* cadmium sulfide [R3m]: HSE06 computed least direct gap 2.18 eV, computed band gap with spin-orbit coupling 2.16 eV; vs lab value: CdS (P63mc): band gap 2.4 eV (bulk); CdS (wurtzite, zincblende): band gap 2.42 eV (300 K, direct)
* CdGaAlS$_{4}$ [I$\bar{4}$]: r2SCAN computed least direct gap 3.14 eV
* Fe$_{3}$(SO$_{4}$)$_{2}$(OH)$_{5}$·2H$_{2}$O [P1]: HSE06 computed least direct gap 3.75 eV
* NaLiCuBr3 [P21/m]: r2SCAN computed least direct gap 2.20 eV
* RbPt$_{2}$S$_{3}$ [R$\bar{3}$m]: HSE06 computed least direct gap 2.17 eV, computed band gap with spin-orbit coupling 2.07 eV, computed least direct gap with spin-orbit coupling 2.07 eV
* C$_{16}$H$_{18}$OS [P$\bar{1}$]: HSE06 computed least direct gap 4.84 eV, computed band gap with spin-orbit coupling 4.82 eV
* K$_{3}$Ti$_{2}$Br$_{9}$ [P2$_{1}$]: HSE06 computed least direct gap 2.57 eV
* Na$_{3}$Li$_{3}$CdCl$_{8}$ [R$\bar{3}$m]: HSE06 computed least direct gap 5.63 eV, computed band gap with spin-orbit coupling 5.63 eV
* K$_{2}$HgUCl$_{6}$ [R3]: HSE06 computed least direct gap 2.98 eV
* C$_{10}$H$_{7}$Br$_{5}$O$_{2}$ [Cc]: HSE06 computed least direct gap 4.30 eV, computed band gap with spin-orbit coupling 4.17 eV
* C26H34Ag2N10O6 [P-1]: HSE06 computed least direct gap 4.03 eV, computed band gap with spin-orbit coupling 3.98 eV
* Nd$_{3}$IrO$_{7}$ [P2$_{1}$/c]: HSE06 (remark: 4f levels left out) computed least direct gap 1.91 eV